compound & space group & method & remark & result \\
\hline
trigonal TlTa4Hf16C16Sb8 & P-3m1 & r2SCAN+rVV10 & - & energy relative to the most stable decomposition products 38 meV per atom; D(E_F) 0.29 per eV per atom \\
tetragonal Mn4AlBi4 intermetallic & I4/m & r2SCAN & with spin-orbit coupling & energy relative to the most stable decomposition products 105 meV per atom \\